Simulation summary

Formula; System; Functional; Remark; Result
isolated system of one neutral lutetium atom and one neutral mercury atom; for the lowest-energy unrestricted determinant found; scalar-relativistic r²SCAN; -; "2M_S at R = 0.45 Å 3; 2M_S at R = 0.5 Å 1; 2M_S at R = 0.6 Å 1; 2M_S at R = 0.7 Å 1; 2M_S at R = 0.8 Å 1; 2M_S at R = 0.9 Å 1"
an isolated pair of neutral La and Pb atoms; lowest electronic state found, spin-unrestricted; scalar-relativistic LDA; unlike r2SCAN's; 2M_S at R = 0.7 Å 3